First-principles data

* Ga5N3O3 (Pmm2, orthorhombic): LDA heat of formation -1.37 eV/atom
* SnSiGe2 (P3m1, trigonal), +3% strain applied along the [1-100] axis: PBEsol (remark: doubtful: differences from other cells or methods may come from unequal k-meshes, smearings or other settings; without LO-TO splitting) maximum zone-center phonon frequency (no LO-TO splitting) 372 1/cm
* Al4Sb3As (Pm-3m, cubic): HSE06 computed band gap E_g 0.00 eV
* ZrTiZn10 (C2/m, monoclinic): rVV10 (remark: doubtful: it includes the strain energy of another functional's geometry) heat of formation -0.13 eV/atom
* chalcopyrite copper aluminum ditelluride, (001) biaxial strain, ε_∥ = -2.4%, ε_⊥ = 0: HSE06 (remark: without LO-TO splitting) maximum zone-center phonon frequency (no LO-TO splitting) 345 1/cm
* Cs2AuCl (R-3m, rhombohedral): PBEsol computed band gap E_g 2.86 eV
* HfSeH2 (I4mm, tetragonal): PET-OMat-S (machine-learned potential) volume 12.9 A^3/atom
* SrCu (R-3m), -2% uniaxial strain along [0001]: SevenNet-l3i5 (machine-learned potential) energy difference ΔE with respect to the unstrained lattice 1.048 meV atom⁻¹, uniaxial stress (+ tensile, − compressive) -0.529 GPa